DFT results

According to r2SCAN-D4/SMD//B3LYP-D4, the cleavage of the Ga–Sb bond by HF in water for the GaCl₂(H₂O)-SbH₂ cluster model of GaSb (3 further explicit waters, etchant at 1 mol/L, a path on which the metal first binds the new group) (remark: this method missed its lab check; includes the metal's uptake of water; the metal may hold too few waters) has a Gibbs energy of the reactant complex relative to the separated reactants (25 °C) of -0.3 kJ/mol, a Gibbs energy of the first transition state relative to the separated reactants (Ga-F forms and H transfer, 25 °C) of 29.5 kJ/mol, a Gibbs energy of the first intermediate relative to the separated reactants (with the bond whole and a new group other than water on the metal, 25 °C) of -6.4 kJ/mol, a Gibbs energy of the second transition state relative to the separated reactants (H transfer, 25 °C) of 66.3 kJ/mol, a Gibbs energy of the second intermediate relative to the separated reactants (with the bond whole and a new group other than water on the metal, 25 °C) of 51.3 kJ/mol and a Gibbs energy of the third transition state relative to the separated reactants (Ga-Sb breaks, 25 °C) of 49.2 kJ/mol.

At the r2SCAN+rVV10 level, a Hf atom (bonded to 4 Br, and to 2 O of the surface) of intact adsorbed HfBr4 on hydroxylated α-cristobalite SiO₂(101) (single silanols, 4.9 OH/nm²) (coverage 0.61 per nm²) shows a shortest bond length Hf-Br of 2.46 Å, a longest bond length Hf-Br of 2.59 Å, a shortest bond length Hf-O (to the surface) of 2.26 Å, a longest bond length Hf-O (to the surface) of 2.47 Å and a height above the adsorbate-free surface's top heavy atom of 1.6 Å.

According to r2SCAN with a full core hole, an O atom (of a hydroxyl; neighbours In at 2.12 Å (which has 6 O), In at 2.12 Å (5 O), In at 2.38 Å (6 O); H at 0.978 Å; 0.98 Å from the defect) at interstitial H (charge +1; as a hydroxyl; nearest metals In at 2.3 Å, In at 2.6 Å, Zn at 2.6 Å, In at 2.6 Å and In at 2.8 Å) in amorphous oxide with a metal composition of In:Ga:Zn = 4:1:1 (remark: such values missed their lab check; a learned potential made the glass) has a shift of the onset of the O K-edge absorption (relative to the same atom without the defect) of 2.31 eV and a shift of the centroid of the O K-edge absorption (relative to the same atom without the defect) of 1.10 eV.

At the DFT-HSE06 level, iridium in an interstitial position (Irᵢ) in baddeleyite-type hafnium oxide (in its lowest form at each charge) (remark: not checked against measurements) shows a transition level above valence band (+1/-1) of 4.28 eV, a pressure coefficient of the transition level's height above the valence band (+1/-1) of -3 meV/GPa and a pressure coefficient of the transition level's depth below the conduction band (+1/-1) of 3 meV/GPa.

According to scalar-relativistic LDA, an isolated neutral Zn–Te atom pair (lowest electronic state found, head-on collision, by centre-of-mass energy) (remark: not checked against measurements) has a distance of closest approach (at 1000 eV) of 0.639 Å and a distance of closest approach (at 3000 eV) of 0.4583 Å.

At the transition-state theory on r2SCAN+rVV10 (no better than guessing on published processes) level, the initial uptake of MoO2Cl2 after the inhibitor hexafluoroacetylacetone (enol) (100 Pa; a layer with a one-molecule gap in each cell wherever it stays) on bare Mo(110) versus amorphous Si₃N₄ with surface densities of 4.3 nm⁻² NH₂ and 4.3 nm⁻² NH (precursor at 10 Pa) (remark: this method missed its lab check on sticking probabilities; first steps on ideal surfaces, not a film's selectivity; one patch of a glass that a learned potential made; the slab has a lower form; this approach missed its lab check on selectivity; uptake on Mo(110) may be too high; uptake on Si3N4 is rough) shows a log10 of the uptake rate on Mo(110) over that on Si3N4 (250 °C) of 4.7, a log10 of the uptake rate on Mo(110) over that on Si3N4 (400 °C) of 4.6 and a log10 of the uptake rate on Mo(110) over that on Si3N4 (550 °C) of 4.5.

According to r2SCAN ΔSCF, a Ga atom (with a share of the trapped electrons; neighbours O at 1.88, 1.97, 2.16 and 2.35 Å; nearest metal Zn at 2.65 Å; 1.62 Å from the defect) at an O vacancy (charge 0; the missing O was bonded to 1 In, 1 Ga and 1 Zn; nearest metals Ga at 1.6 Å, Zn at 1.6 Å, In at 2.0 Å, In at 3.5 Å and Ga at 3.6 Å) in amorphous In-Ga-Zn oxide (In:Ga:Zn = 2:1:2) (remark: not checked against measurements; a learned potential made the glass) has a core-level Ga 2p binding-energy shift (relative to its element's mean in the defect-free film) of -0.37 eV.

At the LAK on r2SCAN geometries level, an O atom (bonded to 1 In, 1 Ga and 1 Zn; 3.12 Å from the defect) at an O vacancy holding one H (charge +1; as H on metal; the missing O was bonded to 3 In and 1 Zn; nearest metals Zn at 2.1 Å, In at 2.1 Å, In at 2.6 Å, In at 2.8 Å and Ga at 3.0 Å) in am-InGaZnO₄ (remark: such values missed their lab check; a learned potential made the glass; the structure isn't a minimum in HSE06) shows a quadrupole coupling C_Q of ¹⁷O of 4.60 MHz.

At the scalar-relativistic r2SCAN level, an isolated neutral Co–Sr atom pair (lowest electronic state found, spin-unrestricted) shows a net number of unpaired spins (1.3 Å apart) of 1, a net number of unpaired spins (1.4 Å apart) of 1, a net number of unpaired spins (1.5 Å apart) of 1, a net number of unpaired spins (1.6 Å apart) of 1 and a net number of unpaired spins (1.8 Å apart) of 1.

At the RPBE//rev-vdW-DF2 level, splitting off of C from adsorbed CHC, leaving adsorbed CH, on Si-terminated tetragonal MoSi₂(112) (remark: a much lower path may exist) shows an activation barrier from the adsorbed reactant of 2.16 eV.

At the CCSD(T)//ωB97X-D3(BJ) level, the gas-phase dissociation SiHCl2I → SiCl2I + H (remark: not checked against measurements) shows a bond dissociation energy at 0 K of 3.79 eV.

According to ωB97M-V//ωB97X-D3(BJ), gaseous Ru(CO)2(NMe3) (name: dicarbonyl(trimethylamine)ruthenium) (remark: not checked against measurements) has an adiabatic electron affinity of 0.42 eV.

According to DFT-HSE06, an arsenic substitutional on fluorine (As_F) in α-aluminum fluoride in R3̄c (remark: the host's gap may be too narrow) has a transition level above valence band (-1/-2) of 9.20 eV and a transition level below conduction band (-1/-2) of 1.33 eV.

At the TASK on r2SCAN geometries level, InAs (F-43m) with 6.25% of the In atoms replaced by Y (1.1×10²¹ cm⁻³) (periodic array of neutral dopants, at the undoped r2SCAN+rVV10 lattice, no spin-orbit coupling) (remark: not checked against measurements) shows a number of free carriers per dopant in the host's bands of 0.00.

At the r2SCAN on HSE06 geometries level, a nitrogen substitutional on oxygen (N_O) in cubic yttrium oxide in Ia3̄ (charge +3, spin 1, about C1 symmetry, nucleus: O with 1 N at 1.26 Å and 3 Y at 2.38 to 2.65 Å, 1.26 Å from the atom with the most spin) (remark: this charge is never the stable one) shows a quadrupole coupling eQVzz/h of ¹⁷O of -7.85 MHz and a net spin on the atom (in its Voronoi cell) of 0.523 electrons.

At the DFT-r2SCAN level, P at the Mo(110)/α-quartz SiO₂(0001) coincidence interface with O-terminated SiO₂ (most stable site, one solute atom per 1.19 nm², matched at 17:6 surface cells, rotated by 4.7°, SiO2 strained by -0.9% and -4.3%) (remark: an idealized interface, with no sites tried inside the SiO2; the partner has distorted) shows a shortest P-Mo distance from the solute of 2.48 Å, a shortest P-O distance from the solute of 3.27 Å, a Bader charge of the P solute of -0.89 e and a Voronoi volume of the P solute of 16.2 Å³.

At the DFT-HSE06 level, an O vacancy with 2 Al in place of 2 Hf beside it near the interface of monoclinic HfO2(001) on amorphous SiO2 (0.7 Å into the monoclinic HfO2 from interface 1) (remark: one site in one model; one charge is only metastable; this method missed its lab check) shows a transition level above valence band of monoclinic HfO2 (0/-1) of 5.78 eV.

According to B3LYP-D4/C-PCM, the aqueous oxidation of the Si-Si bond of Si(OH)3-SiH3 (a cluster model of silicon) by HO2⁻ (6 further explicit waters, etchant at 1 mol/L, multistep oxidation) (remark: this method missed its lab check) has a Gibbs energy rise at 25 °C (between the two points that set ωB97M-V's barrier) of 48.0 kJ/mol.

According to r2SCAN+rVV10//rev-vdW-DF2, the reaction of adsorbed SiCH₃ with adsorbed H to give adsorbed CH₄ and adsorbed Si on the Si-terminated (101̄2) surface of TaSi₂ (remark: not checked against measurements) has a reaction energy (each species adsorbed separately) of 0.62 eV.

According to rev-vdW-DF2, a 3-layer-thick WS₂ nanosheet in AbA/BcB/CaC registry (sites lettered from the bottom, anions in capitals, doped by two symmetric gates, carriers at 300 K, atoms held fixed) (remark: not checked against measurements) has a share of the carriers on layer 1 from the bottom with 3×10¹³ holes per cm² of 0.19, a share of the carriers on layer 2 from the bottom with 3×10¹³ holes per cm² of 0.51, a share of the carriers on layer 3 from the bottom with 3×10¹³ holes per cm² of 0.30, a share of the carriers on layer 1 from the bottom with 1×10¹³ holes per cm² of 0.17, a share of the carriers on layer 2 from the bottom with 1×10¹³ holes per cm² of 0.55 and a share of the carriers on layer 3 from the bottom with 1×10¹³ holes per cm² of 0.28.

According to transition-state theory on rev-vdW-DF2//r2SCAN+rVV10, the reaction [C3H7O]* + MoO2Cl2 → Cl* + [C3H7O]MoO2Cl at a full inhibitor layer of isopropanol (bound by iPrOH + OH* → C3H7O* + H2O; 3.6 per nm²), less one molecule per cell, on amorphous Al₂O₃ with 7.2 OH per 100 Å² of surface (1.11 nm² cell, gas at 10 Pa) (remark: not checked against measurements; an unconfirmed saddle; one patch of a glass that a learned potential made; the slab has a lower form; with estimated vibrations) has a log10 of the net rate per site in s⁻¹, ignoring competing reactions (250 °C) of 1.4, a log10 of the net rate per site in s⁻¹, ignoring competing reactions (400 °C) of 0.9 and a log10 of the net rate per site in s⁻¹, ignoring competing reactions (550 °C) of 0.6.

According to scalar-relativistic CCSD(T), an isolated neutral He–Rh atom pair (lowest electronic state found, relative to the separate atoms) (remark: not checked against measurements) has an interaction energy (0.7 Å apart) of 65.68 eV, an interaction energy (0.8 Å apart) of 39.35 eV, an interaction energy (0.9 Å apart) of 23.80 eV, an interaction energy (1 Å apart) of 14.31 eV, an interaction energy (1.1 Å apart) of 8.502 eV and an interaction energy (1.2 Å apart) of 5.003 eV.

According to DFT-HSE06, the sulfur–vacancy pair (S_Si–V_Si) in c-silicon (net spin 0 μB at charge 0 and 1 μB at charge -1) (remark: the spin is unsure) has a transition level above valence band (0/-1) of 1.05 eV and a transition level below conduction band (0/-1) of 0.09 eV.

According to HISS, a Si dangling bond (backed by three O) with added H near the interface of SiO2 on Si(001) (model 2) (2.6 Å into the amorphous SiO2 from interface 1) (remark: one site in one model; shallow levels aren't counted; a lower structure may be missing) has a stable charge across the gap of Si of 0.00 e.

At the BEEF-vdW + harmonic transition-state theory on rescaled rev-vdW-DF2 geometries and vibrations level, out-diffusion of nitrogen at the (110) face of tungsten (1.8 N atoms/nm², from its most stable site 2.15 to 4.3 Å deep to that up to 2.15 Å deep) shows a log10 of the rate constant in s⁻¹ (200 °C) of 2.0, a log10 of the rate constant in s⁻¹ (300 °C) of 3.9 and a log10 of the rate constant in s⁻¹ (400 °C) of 5.2.

According to rev-vdW-DF2, the band of the Ge-O stretch of OH bonded to Ge and Hf (one mode per cell) at the reacting site after the step O-H* + HfCl4 → O-HfCl3* + HCl on Ge(100)-(2×1), with one OH and one H on each dimer, and every OH on the same side of the row (1.3 nm² cell) (remark: the product may have lower forms) has a mean length of the stretching bonds of 1.939 Å.

At the PBEsol + Landauer transport level, the Σ3 (111)[1-10] symmetric tilt grain boundary in rock-salt ZrN (remark: the same calculation in r2SCAN missed its lab check on pure metals' clean boundaries) shows a specific resistance of 0.597 fΩ m², a mean electron reflection probability of 41.1 % and a Landauer conductance per area of 0.6893 ×10¹⁵ S/m².

At the ωB97M-V//ωB97X-D3(BJ) level, the gas-phase oxidative addition RuCl2(CO)2 + Si2H6 → Ru(SiH3)2Cl2(CO)2 (remark: this method missed its lab check on transition metals' reaction enthalpies; a species has a lower, rearranged form; the path may end in a higher isomer of the product; a species is a high-lying triplet, not what would really form) shows a reaction enthalpy at 298 K of 18.1 kJ/mol, a Gibbs energy of reaction at 100 °C and 1 bar of 71.1 kJ/mol, a Gibbs energy of reaction at 200 °C and 1 bar of 86.3 kJ/mol, a Gibbs energy of reaction at 300 °C and 1 bar of 101.3 kJ/mol and a Gibbs energy of reaction at 400 °C and 1 bar of 116.3 kJ/mol.

According to LAK ΔSCF on r2SCAN geometries, an O atom (neighbours Zn at 2.05 Å (which has 4 O), In at 2.05 Å (5 O), Zn at 2.07 Å (4 O), In at 2.28 Å (5 O); 2.5 Å from the defect) at an O vacancy (charge +2; the missing O was bonded to 1 In and 3 Zn; nearest metals Zn at 2.0 Å, Zn at 2.0 Å, Zn at 2.3 Å, In at 2.7 Å and In at 3.3 Å) in amorphous In-Zn oxide (In:Zn = 2:1) (remark: not checked against measurements; a learned potential made the glass; without the cell's charged background, about 0.2 eV higher per unit of positive charge) has a core-level O 1s binding-energy shift (relative to its element's mean in the defect-free film) of 0.25 eV.

According to r2SCAN ΔSCF on r2SCAN+rVV10 geometries, a C atom (bonded to 3 H and C; one of 3 alike) of intact adsorbed tBuCOOH on bare Ru(0001) (coverage 0.99 per nm²) (remark: its lab check passed, but had no case like this; the hole is probably overscreened in this small cell; a charge-transfer final state, so the main line may lie higher) has a core-level C 1s binding energy (from the Fermi level, calibrated to one measured line) of 285.66 eV.

At the r2SCAN with semicore states level, a Ga atom (bonded to 4 O at 1.81 to 1.90 Å) (the lower in coupling of 2 such) in amorphous In-Ga-O with In:Ga = 1:2 (defect-free, quenched sample 1) (remark: such values missed their lab check; a learned potential made the glass; the sign means little, as η is near 1) shows a quadrupole coupling C_Q of ⁷¹Ga of 17.2 MHz.

According to DFT-HSE06, Zr on Si's site in β-Si3N4 in P63/m (net spin 1 μB at charge -1 and 0 μB at charge -2) (remark: such values missed their lab check) has a relaxation energy (charge -1, from the geometry of charge -2) of 1.55 eV, a Huang Rhys factor (charge -1, from the geometry of charge -2) of 31, an effective phonon energy (charge -1, along the -1/-2 configuration coordinate) of 45 meV, a relaxation energy (charge -2, from the geometry of charge -1) of 1.10 eV, a Huang Rhys factor (charge -2, from the geometry of charge -1) of 21 and an effective phonon energy (charge -2, along the -1/-2 configuration coordinate) of 46 meV.